Calculated properties

DFT (r2SCAN) gives In4GaP2Sb3 [R3m] (+1% biaxial strain in the (0001) plane) a mean atomic volume of 30.4 A^3/atom.
PET-OMat-S (machine-learned potential) gives AlInGa4P2Sb4 [No. 8] a longitudinal acoustic velocity (polycrystalline average) of 4.207 km/s, a transverse sound velocity vt of the polycrystalline aggregate of 2.383 km/s and a ΘD (elastic) of 259.8 K.
HISS gives Zn2SiGeSb4 [I-4] a calculated band gap Eg of 1.01 eV.
PET-OMat-S (machine-learned potential) predicts that CsBeBrCl2 [No. 9] (+2.4% [100] uniaxial strain, lateral dimensions fixed) has an energy relative to the unstrained structure of 1.080 meV per atom and a uniaxial stress σ (positive in tension) of 0.398 GPa.